First-principles data

When a 2D slab of SiH (P-3m1, trigonal) (4 layers) is calculated with PBEsol+D3, the electron affinity is 3.1 eV. When the (11-20) surface of Al2CS (R3m) (8.6 Å film) is calculated with HSE06, the electron affinity is 3.7 eV.